Simulation summary

rev-vdW-DF2 gives an ultrathin sheet of In2Ga2S3Se [Cm] (1 monolayer) an energy of cleavage of 0.26 J/m². DFT-LDA gives Se substituting for S (site 1 of 8) in TaW2MoS8 [Cm] (1 in 32) a DOS near EF (about ±0.4 eV) of 0.257 states/eV per atom. r²SCAN gives a magnesium atom occupying a silver lattice site (MgAg) in Na2AgSbCl6 [R3] (1 out of 4) a lattice parameter along the a axis of 6.911 Å, a unit cell dimension c of 18.66 Å, an average distance from the impurity site to the 6 nearest atoms of 2.541 Å and a volume change per atom of -0.236 %. PET-OMat-S (machine-learned potential) gives a cadmium atom occupying a titanium lattice site (CdTi) in C15 TiCo2 (1 out of 8) a substitution energy E_sub of 1.45 eV.